With HSE06, we obtain for N_{O}-N_{O} in OZn (charge -1, spin 1/2, about Cs symmetry, nucleus: Zn with 1 N at 1.93 Å and 3 O at 2.00 to 2.01 Å, 1.93 Å from the atom with the most spin, mean of 2 alike) a C_Q(⁶⁷Zn) of -20.6 MHz, an EFG asymmetry (V_xx − V_yy)/V_zz of 0.23, a spin density integrated over the atom's Voronoi cell of 0.003 electrons, a s-projected spin magnetization within the atom's PAW sphere of -0.004 electrons, a N_p↑ − N_p↓ in the atom's PAW sphere of -0.003 electrons and a N_d↑ − N_d↓ in the atom's PAW sphere of 0.009 electrons.
With HSE06, we obtain for In_{Si}-Zn_{Si} in Si (charge 0, spin 1/2, about Cs symmetry, nucleus: Zn with 3 Si at 2.32 to 2.38 Å and 1 In at 2.89 Å, part of the defect, 2.38 Å from the atom with the most spin) (remark: the cell is far too small for this state) a C_Q(⁶⁷Zn) of 59.0 MHz, an EFG asymmetry (V_xx − V_yy)/V_zz of 0.53, a spin density integrated over the atom's Voronoi cell of 0.078 electrons, a s-projected spin magnetization within the atom's PAW sphere of -0.002 electrons, a N_p↑ − N_p↓ in the atom's PAW sphere of 0.044 electrons and a N_d↑ − N_d↓ in the atom's PAW sphere of 0.005 electrons.
Calculations on Li_{Zn}-Si_{Ga} in GaInO₄Zn (space group No. 10) (Ga and Zn ordered in rows, charge +1, spin 1/2, about C1 symmetry, nucleus: Zn with 4 O at 1.97 to 2.03 Å, 2.03 Å from the atom with the most spin) with DD-PBE0 on HSE06 geometries yield a C_Q(⁶⁷Zn) of 13.5 MHz and a spin density integrated over the atom's Voronoi cell of -0.001 electrons.